monoclinic Pb₂V₅O₁₂ (P2/c); r2SCAN+U; stiffness coefficient c46 0.6 GPa
monoclinic C₁₀H₁₆MnO₉S (P2₁); r2SCAN+rVV10; total magnetic moment per atom 0.00 Bohr magnetons per atom
cubic NbRuRhZn (F-43m); r²SCAN; unscreened plasma energy of the conduction electrons 1.83 eV; lowest bulk plasmon energy 15.49 eV; total solar absorptance of an opaque surface 44 %; T_vis of a 10 nm film 15 %; average interband dielectric loss factor ε″ over the 800–2500 nm band 32
orthorhombic TmAsS (Pnma); r²SCAN; ε1 at 633 nm -1.5; dielectric loss factor ε″ at 633 nm wavelength 12
tetragonal MgGaCrO₄ (P4₁22); r2SCAN+U; mh* (ab plane) 12 m0; hole effective mass along [001] 21 m0
trigonal HoTmO₂(CN₂) (P3m1); r²SCAN (remark: 4f levels left out); energy above the hull (EAH) 1 meV/atom; theoretical density 7.19 g/cm³
tetragonal Nb₅VRu₂ (I4/mmm); r²SCAN; bulk modulus B 219 GPa
GdZnAl (P63/mmc); r²SCAN; ε1 at 633 nm 0.12; dielectric loss factor ε″ at 633 nm wavelength 16